| Compound | System | Method | Remark | Energy of the highest point on the proposed path relative to the gas-phase reactant [eV] |
|---|---|---|---|---|
| the reaction SiBr4* → SiBr3* + Br* on Mo(110) | - | RPBE//rev-vdW-DF2 | it probably has a faster way to split; no saddle, as the path falls straight to the products; a reactant or product has no intact minimum; further bonds break past the saddle | -2.24 |
| O3* → O2* + O* on ethylbenzene-precovered Ru(0001) (1.3 molecules/nm²) | 1.59 nm² cell, PhEt: ethylbenzene | RPBE//rev-vdW-DF2 | no saddle, as the path falls straight to the products; a reactant or product has no intact minimum | -2.09 |
| reaction Mo(CO)6* → Mo(CO)5* + CO* on Si-terminated tetragonal MoSi2(112) precovered with 15.7 Si per nm² | cell cross-section 1.65 nm^2 | RPBE//rev-vdW-DF2 | the barrier may be far too high, as the path may not begin at the reactant's lowest pose; the surface itself rearranges; the layer rearranges into a lower form than its reference; the search may have missed a lower arrangement of the layer; the layer is metastable; the barrier may be far too high, as the top wasn't joined to the reactant; no saddle, as the path falls straight to the products | 0.48 |
| the reaction Al(CH3CH(CH2)CH3)3* → Al(CH3CH(CH2)CH3)2* + CH3CH(CH2)CH3* on Al-terminated θ-CuAl2(001) precovered with 2.7 CH3CH(CH2)CH3 per nm² | 1.83 nm² cell | rev-vdW-DF2 | this method missed its lab check on clean surfaces' barriers; the layer rearranges into a higher form than its reference, and a lower one may exist; the search may have missed a lower arrangement of the layer; no saddle, as the path falls straight to the products | -0.99 |
| H scission step SiH3OC(CF3)(CHC(CF3)(O))* → SiH2OC(CF3)(CHC(CF3)(O))* + H* on the (111) facet of Rh | - | optB88-vdW//rev-vdW-DF2 | the same calculation in rev-vdW-DF2 missed its lab check; it probably has a faster way to split; no saddle was found on the path; a reactant or product has no intact minimum; further bonds break past the saddle | -0.50 |